First-principles data

monoclinic ZrPtS₄ [C2/m, no. 12], biaxial ε_∥ = +1.5%, (100) plane by PET-OMat-S+D3(BJ) (machine-learned potential) -> V/N 20.5 A^3/atom
tetragonal Zr₂HfCN₂ [I4/mmm, no. 139], fixed Ti₂HfCN₂ cell by DFT (PBEsol) -> mean nearest-neighbour distance 2.144 angstrom, ⟨d_NN⟩ (Zr site, 6-fold coordination) 2.182 angstrom